Calculated properties

compound  space group  case  method  electronic DOS in a window of about ±0.4 eV centered on the Fermi energy [states/eV per atom]
tetragonal intermetallic WMo8  I4/mmm  neutral tungsten antisite on the molybdenum site (W(Mo)) (next to 8 Mo), 27-atom supercell  r2SCAN+SOC  0.569
rhombohedral Pt6Ga8Si (platinum gallium silicide)  R-3  neutral gallium vacancy (V(Ga)) (11-fold site), 30-atom supercell  HSE06  0.191
monoclinic Ga3Al2N3Sb2  Cm  -  SCAN+rVV10  0.104
SrPd4Ag  F-43m  Zr substituting for Sr, 1 in 4  PBEsol  0.638
rhombohedral intermetallic RuPt2Al4  R-3m  -  r2SCAN  0.277
trigonal Mg3ZnAl3Ge2 (magnesium zinc aluminum germanide)  P31m  neutral aluminum vacancy (V(Al)), 27-atom supercell  PBEsol  0.296
Ta2GaC MAX phase  P63/mmc  V substituting for Ta, 1 in 16  PBEsol  0.374
monoclinic Ba5LaO6 (barium lanthanum oxide)  C2/m  neutral oxygen vacancy (V(O)) (site 1 of 2), 36-atom supercell  PBEsol  0.284